With r2SCAN+rVV10, we obtain for the (10-10) face of Pt-Ni-Al compound Pt2NiAl4 (space group R-3m, rhombohedral) (thickness t = 3.6 Å) a surface energy of 2.03 J/m2.
Measurements on CaO (Fm-3m) find a mean surface energy of 1.31 J/m² (298 K, surface enthalpy). Calculations on the (10-10) face of CaO (calcium oxide) (space group P63/mmc, hexagonal) (thickness t = 10.3 Å) with DFT (LDA) (remark: doubtful: it includes the strain energy of another functional's geometry) yield a surface energy of 0.89 J/m2.
As measured, V (bcc, Im-3m) has a mean surface energy of 2.5 J/m². With DFT (LDA), we obtain for the (0001) face of V (space group Im-3m, cubic) (thickness t = 10.6 Å) (remark: doubtful: it includes the strain energy of another functional's geometry) a surface energy of 2.97 J/m2.
With DFT-r2SCAN, we obtain for the (001) face of Ag2SeO4 (space group Fddd, orthorhombic) (thickness t = 15.7 Å) a surface energy of 0.37 J/m2.